lanthanum-doped wurtzite GaN (16.7% of cation sites), (0001) film at +3% biaxial strain, one quasi-random Ga40La8N48 cell by r²SCAN+rVV10 (remark: not checked against measurements) -> longitudinal sound velocity v33^D 6.75 km s⁻¹
C in No. 227, Al substitutional, charge -1 by DFT-r2SCAN (remark: such values missed their lab check) -> ΔEB(C 1s) relative to the perfect crystal (initial state, mean of 4 atoms 1.8 Å from the defect centre) -3.22 eV, ΔEB(C 1s) relative to the perfect crystal (initial state, mean of 11 atoms 2.6 Å from the defect centre) -0.83 eV
F-covered bixbyite Y₂O₃(111) with 3.1 F atoms per nm², reaction Y* + 3 F* + 3 CH4(g) → Y vacancy + Y(CH3)3(g) + 3 HF(g) at a top Y atom (originally bonded to 3 O and 3 F), 1.94 nm² cell by HSE06-D3(BJ)//r²SCAN+rVV10 (remark: r2SCAN+rVV10 missed its lab check on which materials etch) -> energy of the overall reaction per atom removed 16.51 eV
electron-impact ion-pair formation from gas-phase Nb(O)H₂ giving rearranged NbH₂⁺ and O⁻ by ωB97M-V//ωB97X-D3(BJ) (remark: not checked against measurements; unsure, as CCSD(T) disagrees) -> 0 K thermochemical threshold energy 13.20 eV
Ti vacancy in amorphous Ti₃₅Al₁₅N₅₀, mean over sites by DFT-r2SCAN (remark: not checked against measurements; a learned potential made the glass; sites were chosen for an easy hop of the host's atom) -> migration barrier for a neighbouring Ti atom jumping into the vacancy 0.61 eV
amorphous InGaZnO_x (In/Ga/Zn molar ratio 3/1/2), In atom (bonded to 5 O; 3.56 Å from the defect) at interstitial H (charge -1; as H on metal; nearest metals Zn at 1.6 Å, Zn at 1.7 Å, Ga at 3.1 Å, In at 3.3 Å and In at 3.3 Å) by DFT-r2SCAN (remark: not checked against measurements; a learned potential made the glass; usually not the lowest form at this charge; without the cell's charged background, about 0.2 eV higher per unit of positive charge; with the core hole its sign may differ) -> initial-state chemical shift of the In 1s binding energy from its mean in the defect-free film 0.00 eV, initial-state indium 1s core-electron binding energy minus that of the same atom without the defect -0.35 eV
Si(OMe)4 adsorbed on α-cristobalite SiO2(101) with 4.9 single silanols per nm², coverage 0.61 per nm², intact by ωB97M-V//r²SCAN+rVV10 (remark: the same calculation in r2SCAN+rVV10 missed its lab check) -> E_ads (negative for stable adsorption) -1.03 eV
amorphous InGaZnO_x (In/Ga/Zn molar ratio 5/1/6), Zn atom (with a share of the trapped electrons; neighbours O at 1.97, 1.97 and 2.00 Å; nearest metal In at 2.56 Å; 2.48 Å from the defect) at an O vacancy holding one H (charge -1; as H on metal; the missing O was bonded to 2 In and 2 Zn; nearest metals Zn at 1.9 Å, In at 2.1 Å, In at 2.1 Å, Zn at 2.5 Å and In at 3.2 Å) by HSE06 ΔSCF on r²SCAN geometries (remark: not checked against measurements; a learned potential made the glass; it may ionize in a larger cell; metals trap two of the electrons, and in HSE06 such forms are almost never as stable as charge +1; without the cell's charged background, about 0.2 eV higher per unit of positive charge) -> core-electron binding energy shift ΔCEBE of Zn 2p from the Zn mean in the defect-free film -0.07 eV
amorphous InGaZnO4, Ga atom (neighbours O at 1.85, 1.85 and 1.86 Å; H at 1.63 Å; nearest metal Zn at 3.17 Å; 1.63 Å from the defect) at an O vacancy holding one H (charge +1; as H on metal; the missing O was bonded to 2 Ga and 1 Zn; nearest metals Ga at 1.8 Å, Zn at 2.0 Å, Ga at 2.8 Å, Zn at 3.2 Å and In at 3.3 Å) by DFT-r2SCAN (remark: such values missed their lab check; a learned potential made the glass) -> NQCC C_Q for Ga-71 -5.6 MHz, quadrupolar asymmetry 0.67
Cu substituting for Ni at the coincidence interface of NiAl(110) with O-terminated α-quartz SiO2(0001), one solute atom per 1.74 nm², matched at 15:8 surface cells, rotated by 30°, SiO2 strained by 2.9% and 0.8% by RPBE (remark: the same calculation in r2SCAN missed its lab check; an idealized interface, with no sites tried inside the SiO2; the partner has distorted; the conductor would break within itself first; the fracture surfaces are metastable; the bare oxygen-rich face may have a lower form) -> effect of solute on work of separation, per solute atom, Rice-Wang (positive = cohesion-enhancing, negative = embrittling), NiAl-side fracture surface carrying the solute 0.05 eV
wurtzite AlN, interstitial Li, charge +1 by DFT-r2SCAN -> on-site force constant of Li along the softest direction 7.3 eV/Å², on-site force constant of Li along the intermediate principal axis 10.9 eV/Å², maximum principal value of the onsite force-constant tensor Φii of the lithium atom 10.9 eV/Å²
gaseous CoH(NHSi(OSiH3)3)Cp(CO) by ωB97X-D3(BJ) -> electric dipole moment 4.12 D
reaction AlH2(dmap)* → AlH(dmap)* + H* on Al/Ni-terminated NiAl(110), dmap: 1-dimethylamino-2-propoxide by harmonic transition-state theory on RPBE//rev-vdW-DF2 -> lg(k_fwd/s⁻¹) at 200 °C 11.2, lg(k_fwd/s⁻¹) at 300 °C 11.5, lg(k_fwd/s⁻¹) at 400 °C 11.6, log10 of the reverse rate constant in s⁻¹ at 300 °C, per site at unit coverages 9.3, log10 of the reactive sticking probability at 300 °C -0.1
Si(nPr)Cl3 adsorbed on Si0.5Ge0.5(100)-(2×1), with one H on each dimer atom, coverage 0.82 per nm², intact by rev-vdW-DF2//r²SCAN+rVV10 (remark: not checked against measurements; one random arrangement of the alloy) -> E_ads (negative for stable adsorption) -0.41 eV
a-In-Ga-O (cation ratio In:Ga = 1:1), In atom (bonded to 5 O; 3.44 Å from the defect) at an O vacancy holding two H (charge 0; as two H on metals; the missing O was bonded to 1 In and 2 Ga; nearest metals Ga at 1.9 Å, Ga at 2.0 Å, In at 2.2 Å, In at 3.2 Å and Ga at 3.2 Å) by DFT-r2SCAN (remark: not checked against measurements; a learned potential made the glass; with the core hole its sign may differ) -> initial-state chemical shift of the In 1s binding energy from its mean in the defect-free film 0.68 eV, initial-state indium 1s core-electron binding energy minus that of the same atom without the defect 0.04 eV
short-circuited ZrN(111)/Pca2_1-ZrO₂(001)/ZrN(111) heterostructure with each electrode terminated by its Zr plane, 8 cation planes thick, rock-salt ZrN strained to fit the film, abrupt single-domain model, polarization counted from cubic fluorite by r²SCAN+rVV10 (remark: not checked against measurements; the electrode is strained by up to 6.2%) -> perpendicular strain ε⊥ at the centre of the film, measured from bulk with the same in-plane lattice 0.2 %
the product complex of the gas-phase protolysis GaF3 + HI → GaF2I + HF, singlet by ωB97X-D3(BJ) -> distance between the Ga and F atoms whose bond is broken in the reaction 2.17 angstrom, Mayer bond order for the gallium–fluorine bond that undergoes cleavage in the reaction 0.28, distance between the H and I atoms whose bond is broken in the reaction 4.07 angstrom, Mayer bond order for the hydrogen–iodine bond that undergoes cleavage in the reaction 0.00, Ga-I bond distance (bond that forms during the reaction) 2.42 angstrom, Ga–I Mayer BO (bond made in the reaction) 1.19
aqueous species P(OH)₄⁺, tetrahedral, singlet by ωB97M-V/SMD//B3LYP-D4 with 12 explicit outer waters (remark: a structure keeps a stray imaginary mode; a species often fell apart among outer waters) -> total outer-water charge (IAO) 0.69 e
amorphous InGaZnO_x (In/Ga/Zn molar ratio 2/2/1), O atom (bonded to 3 In at 2.04 to 2.14 Å), defect-free, quenched sample 8 by HSE06 on r²SCAN geometries (remark: such values missed their lab check; a learned potential made the glass) -> NQCC C_Q for ¹⁷O 5.37 MHz
zincite (OZn), Li replacing Zn paired with a vacant Zn site, in the lowest form on its migration path by DFT-HSE06 (remark: the pair may not be bound; a rival form or path lies close; not checked against measurements) -> relaxation volume ΔV_rel of the -3 charge state, Fermi energy at the valence band edge 1.0 Å3, relaxation volume ΔV_rel of the -3 charge state, Fermi energy at the conduction band edge -6.8 Å3
gaseous Al(iPr)Cl2, name: dichloro(isopropyl)aluminium by B2GP-PLYP-D3(BJ)//ωB97X-D3(BJ) -> vertical ionization potential 9.99 eV, adiabatic ionisation energy 8.99 eV
H/Si(001)-(2×1), H-covered everywhere but the reaction site, reaction SiH2Cl2(g) → SiH2Cl* + Cl* (dissociative adsorption; SiH2Cl goes to the As atom and Cl to the Si atom) at the two atoms of one dimer (bare Si and bare As), 2.36 nm² cell by transition-state theory on HSE06-D3(BJ)//r²SCAN+rVV10 with a ωB97M-V cluster correction (remark: r2SCAN+rVV10 missed its lab check on barriers; a barrierless path may exist; a lower path may exist) -> log10 of the number of barrier crossings per second per free site from the gas at 1 Torr, 400 °C -1.7, log10 of the number of barrier crossings per second per free site from the gas at 1 Torr, 600 °C -0.9, log10 of the number of barrier crossings per second per free site from the gas at 1 Torr, 800 °C -0.4, log10 of the number of barrier crossings per second per free site from the gas at 1 Torr, 1000 °C -0.1, log10 of the rate constant in s⁻¹ from the adsorbed state at 400 °C 6.4, log10 of the rate constant in s⁻¹ from the adsorbed state at 600 °C 7.7
the gas-phase abstraction Ir(EtCp)(cod) + OH → Ir(cyclo[C(CH2CH2)CHCHCHCH])(cod) + H2O, cod: 1,5-cyclooctadiene by PBE0-D3(BJ)//ωB97X-D3(BJ) (remark: the same calculation in ωB97M-V missed its lab check on transition metals' reaction enthalpies) -> heat of reaction ΔH at 298 K -69.2 kJ mol⁻¹
N_O + H near the interface of amorphous HfO₂ on amorphous InGaZn₄O₇, 6.7 Å into the amorphous InGaZn4O7 from interface 1 by DFT-r2SCAN (remark: one site in one model; not checked against measurements) -> Eb(H) at constant q = 0 (vs. free H atom, Eb > 0 means bound) 4.35 eV, binding energy of H relative to a free H atom (positive if bound), Fermi level at the CBM of amorphous InGaZn₄O₇ 3.78 eV
the aqueous cleavage of the Sn-N bond of Sn(OH)3-NHSn(OH)3 (a cluster model of the oxidised surface of a nitride of Sn) by H3PO4, 3 further explicit waters, etchant at 1 mol/L, a path on which the metal first binds the new group by B3LYP-D4/C-PCM (remark: this method missed its lab check; rough, as its top isn't a saddle; the metal has fewer neighbors than in many solids, so may react far more easily than its film; the metal may hold too few waters; ωB97M-V's barriers on metals are below measured ones; forms with a further bridge, which can be much lower, were left out) -> Gibbs free energy rise ΔG (25 °C, between the two barrier-defining points of ωB97M-V) 66.8 kJ mol⁻¹
amorphous Ga-Zn oxide (Ga:Zn = 1:5), Ga atom (bonded to 4 O at 1.79 to 1.86 Å), defect-free, quenched sample 1 by r²SCAN with semicore states (remark: such values missed their lab check; a learned potential made the glass) -> NQCC C_Q for Ga-71 -7.1 MHz
gaseous WSCl⁺, triplet, cation of: chlorosulfidotungsten by ωB97X-D3(BJ) -> zero-point energy correction 0.078 eV
Mo(110) with adsorbed HCOOH and no other surface species or termination layer, coverage 0.89 per nm², intact by r²SCAN+rVV10 in VASP (remark: this method missed its lab check) -> E_ads (negative for stable adsorption) -1.95 eV
gaseous hydrazine (N2H4), N atom (bonded to 2 H and N; one of 2 alike), isolated molecule by r²SCAN+rVV10 -> minimum N–H bond length 1.01 angstrom, longest N–H bond length 1.02 angstrom, bonded N–N distance 1.43 angstrom
V_O filled by two H in amorphous In-Zn-O, In:Zn = 5:1 by HSE06 (relaxed in HSE06) (remark: a learned potential made the glass; not checked against measurements; the RPA puts such levels lower in energy) -> SD of the (+2/0) CTL over sites 0.18 eV
[11̄00](112̄8) STGB of hcp Ru by RPBE (remark: not checked against measurements) -> work of separation 3.74 J m-2
HfSiO4 in I41/amd, Al on Si's site, charge -1, D2d symmetry by RPBE at r²SCAN's lattice -> ⟨d(Al–O)⟩ over 4 O neighbors of the defect Al 1.726 angstrom